Q: What does harmonic transition-state theory on rev-vdW-DF2 give for the dissociation of cyclo[C(CCH)CCHCHCHCH]* into cyclo[C(C)CCHCHCHCH]* and CH* on Ru(10-15) (remark: this method missed its lab check on barriers)?
A: The log10 of the forward rate constant in s⁻¹ (200 °C) is 3.0, the log10 of the forward rate constant in s⁻¹ (300 °C) is 4.8, the log10 of the forward rate constant in s⁻¹ (400 °C) is 6.1 and the log10 of the backward rate constant in s⁻¹ (300 °C, per site at unit coverages) is 1.5.

Task: estimate the harmonic transition-state theory on RPBE//rev-vdW-DF2 result for cyclo[C(CHCH3)CHCHCHCHCH]* + * → cyclo[C(CHCH2)CHCHCHCHCH]* + H* over Mo(111).
Answer: log10 of the forward rate constant in s⁻¹ (200 °C) 10.3, log10 of the forward rate constant in s⁻¹ (300 °C) 10.8, log10 of the forward rate constant in s⁻¹ (400 °C) 11.2 and log10 of the backward rate constant in s⁻¹ (300 °C, per site at unit coverages) 7.4

Task: estimate the harmonic transition-state theory on r²SCAN+rVV10//rev-vdW-DF2 result for Al(CH3)3Cl* dissociation into Al(CH3)2Cl* and CH3* on Cu(111) (remark: the same calculation in rev-vdW-DF2 missed its lab check on barriers).
Answer: log10 of the forward rate constant in s⁻¹ (200 °C) 8.1, log10 of the forward rate constant in s⁻¹ (300 °C) 8.8, log10 of the forward rate constant in s⁻¹ (400 °C) 9.4 and log10 of the backward rate constant in s⁻¹ (300 °C, per site at unit coverages) 5.4

Task: estimate the harmonic transition-state theory on RPBE//rev-vdW-DF2 result for the splitting of surface-bound C2H6 into 2 surface-bound CH3 fragments on silicon-terminated NbSi2(10-12) (remark: the reactant is unbound in this method, so this means little).
Answer: log10 of the forward rate constant in s⁻¹ (200 °C) -13.2, log10 of the forward rate constant in s⁻¹ (300 °C) -8.7 and log10 of the forward rate constant in s⁻¹ (400 °C) -5.6

Task: estimate the harmonic transition-state theory on r²SCAN+rVV10//rev-vdW-DF2 result for the elementary step CH3CO* + * → CH3C* + O* on Rh(211) (remark: the same calculation in rev-vdW-DF2 missed its lab check on barriers; the slab's lower magnetic state isn't used).
Answer: log10 of the forward rate constant in s⁻¹ (200 °C) 3.7, log10 of the forward rate constant in s⁻¹ (300 °C) 5.0, log10 of the forward rate constant in s⁻¹ (400 °C) 6.0 and log10 of the backward rate constant in s⁻¹ (300 °C, per site at unit coverages) 3.3

Q: What does harmonic transition-state theory on optB88-vdW//rev-vdW-DF2 give for the reaction Ni(iPr-dad)2* → Ni(CH3CH(CH3)NCHCHNC(CH3)CH3)(iPr-dad)* + H* on Al/Ni-terminated NiAl(110) precovered with 12.2 Al per nm² (1.64 nm² cell, iPr-dad: 1,4-diisopropyl-1,4-diazabutadiene) (remark: the same calculation in rev-vdW-DF2 missed its lab check on clean surfaces' barriers; may be too fast, as any rise to the separated fragments isn't counted)?
A: The log10 of the forward rate constant in s⁻¹ (200 °C) is 6.9, the log10 of the forward rate constant in s⁻¹ (300 °C) is 7.9, the log10 of the forward rate constant in s⁻¹ (400 °C) is 8.6 and the log10 of the reaction probability per collision from the gas (300 °C) is 0.0.

Task: estimate the harmonic transition-state theory on RPBE//rev-vdW-DF2 result for HCO(a) → CH(a) + O(a) on the Si-terminated (111) face of TiSi2, Strukturbericht C54 (remark: the surface itself rearranges; no saddle, as the path falls straight to the products).
Answer: log10 of the forward rate constant in s⁻¹ (200 °C) 8.1, log10 of the forward rate constant in s⁻¹ (300 °C) 8.9, log10 of the forward rate constant in s⁻¹ (400 °C) 9.5 and log10 of the backward rate constant in s⁻¹ (300 °C, per site at unit coverages) -2.6

Task: estimate the harmonic transition-state theory on RPBE//rev-vdW-DF2 result for the reaction Ta(N(CH3)2)2(NH)* → Ta(HN(CH3)2)(N(CH3)2)N* on N-terminated ε-TaN(10-11).
Answer: log10 of the forward rate constant in s⁻¹ (200 °C) -2.4, log10 of the forward rate constant in s⁻¹ (300 °C) 0.3, log10 of the forward rate constant in s⁻¹ (400 °C) 2.2 and log10 of the backward rate constant in s⁻¹ (300 °C) 7.1

Q: What does harmonic transition-state theory on rev-vdW-DF2 give for Ir(CH2CHCH2)* → Ir* + CH2CHCH2* on the Si-terminated IrSi(011) surface (b < a < c) (remark: this method missed its lab check on barriers; the surface itself rearranges; the barrier may be far too high, as the path may not begin at the reactant's lowest pose)?
A: The log10 of the forward rate constant in s⁻¹ (200 °C) is -3.7, the log10 of the forward rate constant in s⁻¹ (300 °C) is -0.7, the log10 of the forward rate constant in s⁻¹ (400 °C) is 1.3 and the log10 of the backward rate constant in s⁻¹ (300 °C, per site at unit coverages) is 6.4.

Q: What does harmonic transition-state theory on rev-vdW-DF2 give for the fragmentation CH3NH(a) → CH3(a) + NH(a) on (210)-oriented TiSi with silicon termination (axis convention b < c < a) (remark: this method missed its lab check on barriers)?
A: The log10 of the forward rate constant in s⁻¹ (200 °C) is 0.1, the log10 of the forward rate constant in s⁻¹ (300 °C) is 2.5, the log10 of the forward rate constant in s⁻¹ (400 °C) is 4.1 and the log10 of the backward rate constant in s⁻¹ (300 °C, per site at unit coverages) is -4.2.

Q: What does harmonic transition-state theory on r²SCAN+rVV10//rev-vdW-DF2 give for the reaction Ir(CH3C(O)CHC(CH2)O)(acac)2* → Ir(acac)2* + CH3C(O)CHC(CH2)O* on Al/Ir-terminated IrAl(110) (acac: acetylacetonate) (remark: the same calculation in rev-vdW-DF2 missed its lab check on barriers; the barrier may be far too high, as the path may not begin at the reactant's lowest pose; only an estimate, as no saddle converged)?
A: The log10 of the forward rate constant in s⁻¹ (200 °C) is 9.1, the log10 of the forward rate constant in s⁻¹ (300 °C) is 10.4, the log10 of the forward rate constant in s⁻¹ (400 °C) is 11.4 and the log10 of the backward rate constant in s⁻¹ (300 °C, per site at unit coverages) is 1.2.

Q: What does harmonic transition-state theory on optB88-vdW//rev-vdW-DF2 give for the conversion of adsorbed CH2CH2CCCHCHC and adsorbed oxygen into adsorbed CHCH2CCCHCHC and adsorbed OH on Ir(211) (remark: the same calculation in rev-vdW-DF2 missed its lab check on barriers)?
A: The log10 of the forward rate constant in s⁻¹ (200 °C, per site at unit coverages) is -1.2, the log10 of the forward rate constant in s⁻¹ (300 °C, per site at unit coverages) is 1.3, the log10 of the forward rate constant in s⁻¹ (400 °C, per site at unit coverages) is 3.1 and the log10 of the backward rate constant in s⁻¹ (300 °C, per site at unit coverages) is 1.5.

Q: What does harmonic transition-state theory on rev-vdW-DF2 give for the conversion of adsorbed CH3NCH2 and adsorbed oxygen into adsorbed CH3NCH and adsorbed OH on W(110) (remark: this method missed its lab check on barriers)?
A: The log10 of the forward rate constant in s⁻¹ (200 °C, per site at unit coverages) is -2.7, the log10 of the forward rate constant in s⁻¹ (300 °C, per site at unit coverages) is 0.0, the log10 of the forward rate constant in s⁻¹ (400 °C, per site at unit coverages) is 2.0 and the log10 of the backward rate constant in s⁻¹ (300 °C, per site at unit coverages) is 4.8.

Q: What does harmonic transition-state theory on rev-vdW-DF2 give for the elementary step AlH3Cl* → AlH3* + Cl* at the Al/Co-terminated (110) surface of CoAl (remark: this method missed its lab check on barriers)?
A: The log10 of the forward rate constant in s⁻¹ (200 °C) is 11.6, the log10 of the forward rate constant in s⁻¹ (300 °C) is 11.8, the log10 of the forward rate constant in s⁻¹ (400 °C) is 12.0 and the log10 of the backward rate constant in s⁻¹ (300 °C, per site at unit coverages) is 10.0.

Q: What does harmonic transition-state theory on rev-vdW-DF2 give for the reaction SiClOC(CH3)(CHC(CH3)(O))* → SiOC(CH3)(CHC(CH3)(O))* + Cl* on Ni/Si-terminated NiSi(010) (axes b < a < c) (remark: this method missed its lab check on barriers)?
A: The log10 of the forward rate constant in s⁻¹ (200 °C) is 5.3, the log10 of the forward rate constant in s⁻¹ (300 °C) is 6.7, the log10 of the forward rate constant in s⁻¹ (400 °C) is 7.7 and the log10 of the backward rate constant in s⁻¹ (300 °C, per site at unit coverages) is 8.3.

Q: What does harmonic transition-state theory on r²SCAN+rVV10//rev-vdW-DF2 give for *CH3N(CH)CH3 → *N(CH3)2 + *CH on the Al-terminated (110) facet of Al3Ti (remark: the same calculation in rev-vdW-DF2 missed its lab check on barriers)?
A: The log10 of the forward rate constant in s⁻¹ (200 °C) is 7.2, the log10 of the forward rate constant in s⁻¹ (300 °C) is 8.3, the log10 of the forward rate constant in s⁻¹ (400 °C) is 9.1 and the log10 of the backward rate constant in s⁻¹ (300 °C, per site at unit coverages) is -0.2.

Q: What does harmonic transition-state theory on RPBE//rev-vdW-DF2 give for the reaction AlH(hfac)* → AlH* + hfac* on Al-terminated θ-CuAl2(001) (hfac: hexafluoroacetylacetonate) (remark: the barrier may be too low, as DFT didn't follow the whole path; DFT didn't follow the whole path)?
A: The log10 of the forward rate constant in s⁻¹ (200 °C) is 1.5, the log10 of the forward rate constant in s⁻¹ (300 °C) is 3.7 and the log10 of the forward rate constant in s⁻¹ (400 °C) is 5.2.

Q: What does harmonic transition-state theory on RPBE//rev-vdW-DF2 give for the reaction CH3C(O)N* → CH3CO* + N* on Ni(111)?
A: The log10 of the forward rate constant in s⁻¹ (200 °C) is 0.7, the log10 of the forward rate constant in s⁻¹ (300 °C) is 2.7, the log10 of the forward rate constant in s⁻¹ (400 °C) is 4.2 and the log10 of the backward rate constant in s⁻¹ (300 °C, per site at unit coverages) is 7.2.

Task: estimate the harmonic transition-state theory on rev-vdW-DF2 result for MoO2Cl2* dissociation into MoOCl2* and O* on the Si-terminated (112) surface of tetragonal MoSi2 with 8.1 preadsorbed Cl atoms per nm² (surface cell area 1.24 nm²) (remark: this method missed its lab check on clean surfaces' barriers; the surface itself rearranges; the layer rearranges into a higher form than its reference, and a lower one may exist; it may split as it lands; the layer has a lower arrangement that the search missed; may include a further rebuilding of the surface; may be too fast, as any rise to the separated fragments isn't counted).
Answer: log10 of the forward rate constant in s⁻¹ (200 °C) 9.9, log10 of the forward rate constant in s⁻¹ (300 °C) 10.4 and log10 of the forward rate constant in s⁻¹ (400 °C) 10.8

Task: estimate the harmonic transition-state theory on r²SCAN+rVV10//rev-vdW-DF2 result for the elementary step Si3H8* → SiH3SiH2SiH2* + H* at the Co/Si-terminated (100) surface of CoSi (remark: the same calculation in rev-vdW-DF2 missed its lab check on barriers; an adsorbate has partly split; it probably has a faster way to split; no saddle was found on the path; the slab's lower magnetic state isn't used).
Answer: log10 of the forward rate constant in s⁻¹ (200 °C) 10.2, log10 of the forward rate constant in s⁻¹ (300 °C) 10.9, log10 of the forward rate constant in s⁻¹ (400 °C) 11.4 and log10 of the backward rate constant in s⁻¹ (300 °C, per site at unit coverages) 7.5

Task: estimate the harmonic transition-state theory on RPBE//rev-vdW-DF2 result for the reaction Si2H6* + Cl* → SiH3SiH2* + HCl* on Sc/Si-terminated ScSi(010) (axes c < a < b) (remark: the program warned about an electronic state; a reactant or product has no intact minimum).
Answer: log10 of the forward rate constant in s⁻¹ (200 °C, per site at unit coverages) -15.4, log10 of the forward rate constant in s⁻¹ (300 °C, per site at unit coverages) -10.3 and log10 of the forward rate constant in s⁻¹ (400 °C, per site at unit coverages) -6.8

Task: estimate the harmonic transition-state theory on rev-vdW-DF2 result for the reaction CN* → C* + N* on Hf/N-terminated HfN(100) (remark: this method missed its lab check on barriers; the program warned about an electronic state; a much lower path may exist).
Answer: log10 of the forward rate constant in s⁻¹ (200 °C) -23.3, log10 of the forward rate constant in s⁻¹ (300 °C) -17.2, log10 of the forward rate constant in s⁻¹ (400 °C) -12.8 and log10 of the backward rate constant in s⁻¹ (300 °C, per site at unit coverages) 5.1

Task: estimate the harmonic transition-state theory on optB88-vdW//rev-vdW-DF2 result for the elementary step CH3N(C)CHCN(CH2)CH3* + * → CH3N(C)CHCN(CH)CH3* + H* on Co(0001) (remark: the same calculation in rev-vdW-DF2 missed its lab check on barriers).
Answer: log10 of the forward rate constant in s⁻¹ (200 °C) 9.0, log10 of the forward rate constant in s⁻¹ (300 °C) 9.8, log10 of the forward rate constant in s⁻¹ (400 °C) 10.3 and log10 of the backward rate constant in s⁻¹ (300 °C, per site at unit coverages) 7.2

Task: estimate the harmonic transition-state theory on rev-vdW-DF2 result for Al(CH3)2ClF* → Al(CH3)2Cl* + F* on the Al-terminated Al3Ta(110) surface (remark: this method missed its lab check on barriers; the barrier may be too low, as DFT didn't follow the whole path).
Answer: log10 of the forward rate constant in s⁻¹ (200 °C) 1.7, log10 of the forward rate constant in s⁻¹ (300 °C) 3.6, log10 of the forward rate constant in s⁻¹ (400 °C) 4.9 and log10 of the backward rate constant in s⁻¹ (300 °C, per site at unit coverages) 6.3

Q: What does harmonic transition-state theory on r²SCAN+rVV10//rev-vdW-DF2 give for the reaction MeCpH* → (MeCp)* + H* on Al/Sc-terminated Al3Sc(111) (MeCpH: 1-methylcyclopentadiene) (remark: the same calculation in rev-vdW-DF2 missed its lab check on barriers)?
A: The log10 of the forward rate constant in s⁻¹ (200 °C) is 11.1, the log10 of the forward rate constant in s⁻¹ (300 °C) is 11.5, the log10 of the forward rate constant in s⁻¹ (400 °C) is 11.7, the log10 of the backward rate constant in s⁻¹ (300 °C, per site at unit coverages) is 3.5 and the log10 of the reaction probability per collision from the gas (300 °C) is 0.0.

Q: What does harmonic transition-state theory on rev-vdW-DF2 give for the reaction Al(CH3CH(CH2)CH3)(N(CH3)2)* → Al(N(CH3)2)* + CH3CH(CH2)CH3* on Al-terminated γ-TiAl(110) (remark: this method missed its lab check on barriers)?
A: The log10 of the forward rate constant in s⁻¹ (200 °C) is 4.1, the log10 of the forward rate constant in s⁻¹ (300 °C) is 5.5, the log10 of the forward rate constant in s⁻¹ (400 °C) is 6.6 and the log10 of the backward rate constant in s⁻¹ (300 °C, per site at unit coverages) is 12.8.

Q: What does harmonic transition-state theory on rev-vdW-DF2 give for *Ru(CH3)F4 → *RuF4 + *CH3 on the Al-terminated (100) facet of RuAl (remark: this method missed its lab check on barriers; further bonds break past the saddle)?
A: The log10 of the forward rate constant in s⁻¹ (200 °C) is -12.4, the log10 of the forward rate constant in s⁻¹ (300 °C) is -8.0, the log10 of the forward rate constant in s⁻¹ (400 °C) is -4.9 and the log10 of the backward rate constant in s⁻¹ (300 °C, per site at unit coverages) is -11.0.

Task: estimate the harmonic transition-state theory on rev-vdW-DF2 result for Al(CH3CH(CH2)CH3)Cl2* → AlCl2* + CH3CH(CH2)CH3* on RhAl(110) (mixed Al/Rh termination) (remark: this method missed its lab check on barriers; an earlier saddle may be higher).
Answer: log10 of the forward rate constant in s⁻¹ (200 °C) 9.2, log10 of the forward rate constant in s⁻¹ (300 °C) 9.8, log10 of the forward rate constant in s⁻¹ (400 °C) 10.2, log10 of the backward rate constant in s⁻¹ (300 °C, per site at unit coverages) 10.1 and log10 of the reaction probability per collision from the gas (300 °C) 0.0

Task: estimate the harmonic transition-state theory on RPBE//rev-vdW-DF2 result for CH3C(CH2)NCH* → CH3C(CH)NCH* + H* on the Si-terminated CoSi2(111) surface.
Answer: log10 of the forward rate constant in s⁻¹ (200 °C) 7.0, log10 of the forward rate constant in s⁻¹ (300 °C) 8.0, log10 of the forward rate constant in s⁻¹ (400 °C) 8.7 and log10 of the backward rate constant in s⁻¹ (300 °C, per site at unit coverages) 8.1

Task: estimate the harmonic transition-state theory on optB88-vdW//rev-vdW-DF2 result for the reaction SiH2Br* → SiHBr* + H* on Si-terminated ZrSi2(021) (axes c < a < b) (remark: the same calculation in rev-vdW-DF2 missed its lab check on barriers).
Answer: log10 of the forward rate constant in s⁻¹ (200 °C) 7.1, log10 of the forward rate constant in s⁻¹ (300 °C) 8.1, log10 of the forward rate constant in s⁻¹ (400 °C) 8.8 and log10 of the backward rate constant in s⁻¹ (300 °C, per site at unit coverages) 5.5

Q: What does harmonic transition-state theory on r²SCAN+rVV10//rev-vdW-DF2 give for the reaction C2H5* → CH3* + CH2* on Si/Ti-terminated Ti5Si3(0001) (remark: the same calculation in rev-vdW-DF2 missed its lab check on barriers; run without spin, with rev-vdW-DF2's change with spin added; the program warned about an electronic state)?
A: The log10 of the forward rate constant in s⁻¹ (200 °C) is 1.4, the log10 of the forward rate constant in s⁻¹ (300 °C) is 3.6, the log10 of the forward rate constant in s⁻¹ (400 °C) is 5.2 and the log10 of the backward rate constant in s⁻¹ (300 °C, per site at unit coverages) is -3.6.

Q: What does harmonic transition-state theory on RPBE//rev-vdW-DF2 give for the reaction PH* → H* + P* on Mo/N-terminated β-Mo2N(001) (remark: the program warned about an electronic state; the saddle is mainly another motion than the bond's breaking)?
A: The log10 of the forward rate constant in s⁻¹ (200 °C) is 10.0, the log10 of the forward rate constant in s⁻¹ (300 °C) is 10.6 and the log10 of the forward rate constant in s⁻¹ (400 °C) is 10.9.